{"formula": "Cd2SbPTe6", "sg": "Cm", "xc": "DFT (LDA)", "density of states within about 0.2 eV of the Fermi energy [states/eV per atom]": 0.389}
{"formula": "CaCu5-type LaCo5", "sg": "P6/mmm", "xc": "DFT-PBEsol", "net spin moment [μB/atom]": 1.12, "lab value": "saturation moment per atom = 1.18 μB (CaCu5 type)"}
{"formula": "rock-salt LaAs", "sg": "Fm-3m", "case": "at 4 GPa", "xc": "DFT (r2SCAN)", "remark": "doubtful", "density of states within about 0.2 eV of the Fermi energy [states/eV per atom]": 0.049}
{"formula": "niobium carbide (NbC)", "sg": "P6_3mc", "xc": "DFT-PBEsol", "density of states within about 0.4 eV of the Fermi energy [states/eV per atom]": 0.499}
{"formula": "forsterite (Mg2SiO4)", "sg": "Pnma", "case": "-0.75% uniaxial strain along [100]", "xc": "HSE06@PBE", "calculated bandgap energy [eV]": 6.74, "lab value": "unstrained Mg2SiO4 (forsterite, Pnma): band gap = 8.7 eV (300 K, normal-incidence specular reflectance)"}
{"formula": "GaAlN2", "sg": "P3m1", "case": "+1.5% uniaxial strain along [1-100], other dimensions held", "xc": "PET-OMat-S+D3(BJ) (machine-learned potential)", "strain energy [meV/atom]": 2.798, "axial stress under uniaxial loading (tensile positive) [GPa]": 5.361}
{"formula": "GaNO4", "sg": "P3_121", "xc": "MACE-MPA-0 (machine-learned potential)", "remark": "without LO-TO splitting", "ω_max(Γ) [cm-1]": 915}
{"formula": "CdZn3SSe3", "sg": "R3m", "case": "+2% uniaxial strain along [1-100], other dimensions held", "xc": "Stillinger-Weber (force field)", "strain energy [meV/atom]": 3.516, "axial stress under uniaxial loading (tensile positive) [GPa]": 2.321}
{"formula": "B6P", "sg": "R-3m", "case": "at a pressure of 6 GPa", "xc": "PET-OMat-S (machine-learned potential)", "volume [A^3/atom]": 8.5}
{"formula": "CuAu-I ordered In0.5Ga0.5As", "sg": "P-4m2", "xc": "MACE-MPA-0 (machine-learned potential)", "Hill-averaged shear modulus G_H [GPa]": 24.59, "modulus of elasticity (Hill average) [GPa]": 64.31, "stiffness matrix element C11 [GPa]": 93.85, "stiffness matrix element C12 [GPa]": 23.26, "stiffness matrix element C13 [GPa]": 47.07, "stiffness matrix element C33 [GPa]": 79.28}
{"formula": "TiSi2GeO8", "sg": "P-1", "case": "at a pressure of 16 GPa", "xc": "DFT-PBEsol", "calculated direct band gap [eV]": 1.766}
{"formula": "ordered Ba0.75Sr0.25Si2", "sg": "Cmmm", "case": "(001) biaxial strain, ε = +0.8%", "xc": "DFT-PBEsol", "density of states within about 0.4 eV of the Fermi energy [states/eV per atom]": 0.511, "strain energy [meV/atom]": 0.932, "mean in-plane stress σ_∥ (positive = tensile) [GPa]": 0.707}